When ZnSiPAs (space group Cc) is calculated with r2SCAN, the mean high-frequency relative permittivity is 10.22 and the polarization-averaged long-wavelength refractive index is 3.196.

When Mg2Sn2GeO8 (space group C2) is calculated with r²SCAN+D3(BJ)-ATM, the mean high-frequency relative permittivity is 3.407 and the polarization-averaged long-wavelength refractive index is 1.846.

We ran PBEsol on Cs1 H6 Rb1 Si1 (space group F-43m) and found that its mean high-frequency relative permittivity is 3.229, its polarization-averaged long-wavelength refractive index is 1.797 and its birefringence (n_e − n_o) is 0.000.

When Bi1 Ir1 Ti1 (space group F-43m) is calculated with PBEsol (remark: doubtful), the mean high-frequency relative permittivity is 22.02 and the polarization-averaged long-wavelength refractive index is 4.692.

We ran PBEsol on Al3 As4 Ga1 O4 Zn4 (space group P1) (remark: doubtful) and found that its mean high-frequency relative permittivity is 9.730 and its polarization-averaged long-wavelength refractive index is 3.119.

We ran r2SCAN on Fr2 Rb6 Se1 Te3 (space group Fmm2) and found that its mean high-frequency relative permittivity is 3.294 and its polarization-averaged long-wavelength refractive index is 1.815.

When zinc-blende ZnSe (+3% strain along the [001] axis, no transverse cell relaxation) is calculated with PBEsol (remark: doubtful), the mean high-frequency relative permittivity is 7.543 and the polarization-averaged long-wavelength refractive index is 2.746. In the lab, unstrained ZnSe (F-43m) shows a refractive index of 2.4 (infrared). In the lab, unstrained ZnSe (cubic, F-43m) shows an electronic permittivity of 5.9.

We ran r²SCAN+D3(BJ) on Y2S3 (space group Fddd) and found that its mean high-frequency relative permittivity is 5.359 and its polarization-averaged long-wavelength refractive index is 2.315. As measured, Y2S3 (P21/m) has a refractive index of 2.61 (at 589 nm, only one index listed).

When Co1 La1 O6 Po1 (space group P312) ((0001) in-plane biaxial strain of +1.5%) is calculated with PBEsol (remark: doubtful), the mean high-frequency relative permittivity is 9.549 and the polarization-averaged long-wavelength refractive index is 3.090.

When ZnTiTeO6 (space group P312) is calculated with LDA, the mean high-frequency relative permittivity is 5.220, the polarization-averaged long-wavelength refractive index is 2.285 and the birefringence (n_e − n_o) is -0.354.

We ran PBEsol on K1 Li2 Sb1 (space group Amm2) (remark: doubtful) and found that its mean high-frequency relative permittivity is 6.638 and its polarization-averaged long-wavelength refractive index is 2.576.

When F1 La1 O3 Se1 (space group P-1) (uniaxial [001] strain of -3%) is calculated with r²SCAN+D4, the mean high-frequency relative permittivity is 2.885 and the polarization-averaged long-wavelength refractive index is 1.699.